First-principles data

| compound | symmetry | system | theory | remark | result | experimental value |
|---|---|---|---|---|---|---|
| Sc3CoAg2 | Cmmm | neutral Sc vacancy (14-fold site), 36-atom cell | DFT-LDA | - | mean density of states in a window of roughly ±0.4 eV centred on EF 0.776 states/eV per atom | - |
| Sc3RuPt2 (10-10) | P-3m1, #164 | 11.8-Å-thick slab | GGA-PBEsol | doubtful | mean density of states in a window of roughly ±0.2 eV centred on EF 0.509 states/eV per atom | - |
| La3Co2Sn7 | P2/m | neutral Sn-on-Co antisite, 24-atom cell, from the pure elements | r2SCAN+rVV10 | doubtful: it includes the strain energy of another functional's geometry | defect formation enthalpy ΔHf 1.5 eV | - |
| Mn2CrGeN (100) | I4/mcm, #140 | 10.3-Å-thick slab | HSE06 hybrid DFT | doubtful: it includes the strain energy of another functional's geometry | surface energy per unit area 0.6 J/m^2 | - |
| AgCu6 | I4/mmm, #139 | - | r2SCAN meta-GGA | - | unit cell dimension a 2.655 Å; lattice parameter c 24.47 Å | - |
| Hf4Ti3C2N5 | R3m, #160 | - | AM05 | - | mean density of states in a window of roughly ±0.4 eV centred on EF 0.313 states/eV per atom | - |
| ScMoNi6 | Pmm2, #25 | chromium dopant on a molybdenum site, 1 out of 4 | BEEF-vdW | doubtful: it includes the strain energy of another functional's geometry | substitution energy 0.4 eV | - |
| Ti2Rh9Cu | P4/mmm | neutral H interstitial, 48-atom cell, from the pure elements | PET-OMAD-S (machine-learned potential) | - | defect formation enthalpy ΔHf -0.3 eV | - |
| BaBePH | P3m1, #156 | - | HSE06 hybrid DFT | - | unit cell dimension a 4.003 Å; lattice parameter c 4.940 Å; theoretical density 4.320 g/cc; average nearest-neighbor distance ⟨dNN⟩ 1.920 Å; average nearest-neighbor distance around P (CN = 3) 2.341 Å | - |
| Mo2Ru5 | R-3m | (10-11) surface, 9.3 Å film | GGA-PBEsol | - | mean density of states in a window of roughly ±0.2 eV centred on EF 1.299 states/eV per atom | - |
| BaTa2As2O11 | R-3m, #166 | - | SCAN+rVV10 | doubtful: it includes the strain energy of another functional's geometry | ΔHf -2.5 eV per atom | - |
| WMo2S6 | - | chromium dopant on a tungsten site in a sheet, 1 out of 4 | WC | - | ionisation energy 5.9 eV | - |
| KNaZnO2 (001) | C2/c, #15 | 8.9-Å-thick slab | HSE12 | - | calculated min. direct gap 3.395 eV | - |
| Ba3InSe4Cl | I4/mcm, #140 | mercury dopant on an indium site, 1 out of 4 | PBEsol+D3(BJ) | - | calculated largest spacing between adjacent energy levels near the Fermi level 2.243 eV; calculated electronic gap between occupied and empty levels 0.000 eV | - |
| Pt5Cu | P4/mmm | neutral O interstitial, 24-atom cell, Pt-rich | HSE06 hybrid DFT | doubtful: it includes the strain energy of another functional's geometry | defect formation enthalpy ΔHf 2.1 eV | - |
| V4W5 | C2/m | (001) surface, 6.5 Å film | HSE12s | - | electron work function 3.5 eV | - |
| 2H-SnS2 | P-3m1, #164 | sheet, 5 monolayers | r2SCAN+D3(BJ) | - | ionisation energy 7.0 eV | SnS2 (P-3m1): ionisation energy 6.44 eV (single crystal, 300 K, slight surface contamination, possible band bending, XPS) |
| SnSi7C8 | Fmm2, #42 | indium dopant on a silicon site (site 1 of 3), 1 out of 14 | GGA-PBEsol | doubtful | net μ_spin per cell 0.158 Bohr magnetons; highest spin moment of any atom 0.015 Bohr magnetons | - |
| NiAl2O4 | I4_1/amd, #141 | rhodium dopant on a nickel site, 1 out of 4 | GGA-PBEsol | - | unit cell dimension a 5.765 Å; lattice parameter c 8.090 Å; average bond length at the dopant site (4 nearest neighbors) 2.050 Å; atomic volume change ΔΩ/Ω0 2.373 % | - |
| Ti6RhCu (100) | I4/mmm, #139 | 8.5-Å-thick slab | HSE06 hybrid DFT | doubtful: it includes the strain energy of another functional's geometry | surface energy per unit area 2.0 J/m^2 | - |
| Co2Pd3 | R-3m, #166 | neutral palladium monovacancy (next to 3 Co and 9 Pd), calculated in a cell of 35 atoms | r2SCAN meta-GGA | doubtful: the cells may differ in a second way, such as a distortion that only some of them made, so their differences needn't come from the stated change | mean density of states in a window of roughly ±0.4 eV centred on EF 0.968 states/eV per atom; spin polarization near the Fermi level -52.27 % | - |
| Co2Ge | P4/nmm | - | HSE06 hybrid DFT | - | magnetization M 1.1 μ_B/atom | - |
| PdAu3Ag5Sn3 | P3m1, #156 | - | HSE06 hybrid DFT | - | mean density of states in a window of roughly ±0.4 eV centred on EF 0.290 states/eV per atom | - |
| ZrPd2Si2 (010) | Cmc2_1, #36 | 16.8-Å-thick slab | r2SCAN meta-GGA | - | mean density of states in a window of roughly ±0.2 eV centred on EF 0.458 states/eV per atom | - |
| Ruddlesden-Popper SrGd2Al2O7 | - | neutral oxygen monovacancy (site 1 of 3), calculated in a cell of 48 atoms | GGA-PBEsol | - | average nearest-neighbor outward relaxation at the defect site 0.162 Å; displacement d_max of the most displaced host atom 0.162 Å | - |
| Zr3InC | C2/m, #12 | neutral zirconium monovacancy (15-fold site), calculated in a cell of 30 atoms | r2SCAN meta-GGA | - | mean density of states in a window of roughly ±0.4 eV centred on EF 0.607 states/eV per atom | - |
| PtSeTe (010) | P2_1/m, #11 | 5.9-Å-thick slab | r2SCAN meta-GGA | doubtful | mean density of states in a window of roughly ±0.2 eV centred on EF 0.442 states/eV per atom | - |
| Y2V2O7 | Fd-3m, #227 | - | r2SCAN meta-GGA | - | mean density of states in a window of roughly ±0.4 eV centred on EF 0.229 states/eV per atom; spin polarization near the Fermi level 99.96 %; highest spin moment of any atom 0.898 Bohr magnetons | - |
| TiCr2 | - | (10-10) film, about 8 Å thick, with manganese in place of the outermost chromium | DFT-LDA | - | magnetization M 0.1 μ_B/atom | - |
| Rh2NiPtGe2 | P-4m2 | - | optB86b-vdW | - | cell volume per atom 15 Å³/atom | - |
| hexagonal LaBr3 (0001) | - | 15.6-Å-thick slab | DFT-LDA | - | ionisation energy 6.8 eV | - |
| TiPo | P63/mmc | (11-20) surface, 5.6 Å film | r2SCAN+D3(BJ)+SOC | - | mean density of states in a window of roughly ±0.4 eV centred on EF 1.000 states/eV per atom | - |